Calculated properties

According to the study of a defect (r2SCAN, against HSE06's band edges), the point defect Hᵢ in BaZrO₂Te in P4mm has a defect's formation energy in mid-gap, under the growth that favours it of 0.96 eV.
At the rev-vdW-DF2 level, TlGa₇Br₈Cl₈ in P1 shows a computed band gap of 2.27 eV.
At the DFT-r2SCAN level, BaHfZr₅Pb in Cmcm shows a volume of 27.3 Å³/atom.
At the DFT-r2SCAN level, the K₂TaVN₄(112) surface in Pbca (remark: perhaps lowered by a distortion) shows a surface energy of 1.52 J/m2.
At the DFT-r2SCAN level, AcCo₂Si₂ in Pnma shows a volume of 17.6 Å³/atom.
At the DFT-r2SCAN level, KSrPtIrO₆ in P2₁/m shows a bulk modulus of 51 GPa.
According to r2SCAN+rVV10, Ba₂Ga₆Sn₉Sb₂ in F-43m has a density of 5.54 g/cm³, an energy above competing phases of 22 meV/atom and a cohesive energy of 3.42 eV/atom.
According to DFT-HSE06, Y₄C₇ in P2₁/c has a computed least direct gap of 1.24 eV, a computed band gap with spin-orbit coupling of 1.19 eV, a density of 4.62 g/cm³ and an energy above competing phases of -34 meV/atom.
At the DFT-r2SCAN level, the (011) surface of RbKTa2Te2O12 in Imm2 shows a surface energy of 0.96 J/m2.
At the DFT-r2SCAN level, MgVPt₆ in Fm-3m shows an energy of formation of -0.60 eV/atom.
At the r2SCAN+U, scaled to measurement level, MgZnSiO₄ in R-3 shows an energy of Mn²⁺'s emission from r2SCAN+U of 2.48 eV.
At the DFT-r2SCAN level, KCaReO₅ in Cmcm shows a computed least direct gap of 2.25 eV.